Simulation summary

LuInSe$_{2}$ (Amm2, no. 38) by HSE06 hybrid DFT (remark: doubtful: the gap is so narrow that the bands may be inverted) -> m$_{e}$* 0.13 m₀
rubidium dichloroiodide (RbICl$_{2}$) (R$\bar{3}$m, no. 166) by PET-OMat-S (machine-learned potential) -> bulk elastic modulus 9 GPa